Calculated properties

At the transition-state theory on optB88-vdW//r2SCAN+rVV10 (no better than guessing on published processes) level, the initial uptake of bis(cyclopentadienyl)dihydridomolybdenum after the inhibitor acetylacetone (enol) (100 Pa; a full layer wherever it stays) on bare W(110) versus amorphous Si3N4 with 4.3 NH2 and 4.3 NH per nm² (precursor at 10 Pa) (remark: r2SCAN+rVV10 missed its lab check on sticking probabilities; first steps on ideal surfaces, not a film's selectivity; one patch of a glass that a learned potential made; the limits are for a further step that takes 1 s or no time; the slab has a lower form; this approach missed its lab check on selectivity; uptake on W(110) may be too high) shows a lower limit of log10 of the uptake-rate ratio W(110)/Si$_{3}$N$_{4}$ at 150 °C of 41.0, a lower limit of log10 of the uptake-rate ratio W(110)/Si$_{3}$N$_{4}$ at 250 °C of 33.2, a lower limit of log10 of the uptake-rate ratio W(110)/Si$_{3}$N$_{4}$ at 350 °C of 28.0, an upper limit of the common logarithm of the uptake rate on W(110) divided by that on Si$_{3}$N$_{4}$, 150 °C of 43.1, an upper limit of the common logarithm of the uptake rate on W(110) divided by that on Si$_{3}$N$_{4}$, 250 °C of 34.9 and an upper limit of the common logarithm of the uptake rate on W(110) divided by that on Si$_{3}$N$_{4}$, 350 °C of 29.4.